DFT results

DFT (r2SCAN) run on ThW2O8 (space group I4/m) finished: formation energy = -2.8 eV/atom; vs experiment: ThW2O8 (phase not stated): formation enthalpy -710.8 kcal/mol